Simulation summary

Within HSE06, a slab model of the (001) surface of IrSbAs (about 9 Å thick, orientation given in the ordered crystal's axes, with bismuth in place of the outermost arsenic) (remark: doubtful: this k-mesh is coarse for a metal) is found to have a work function of 4.57 eV.